With OFR2, we obtain for VMo (Pm-3m) (1 + 1 superlattice) a volume of 14.1 Å³/atom.
With r2SCAN+D3(BJ)-ATM, we obtain for TaRb₂FrO₄ (I4̄2m) (+2% biaxial strain in the (001) plane) an energy relative to the unstrained cell of 3.017 meV/atom and a mean in-plane stress, positive in tension of 1.040 GPa.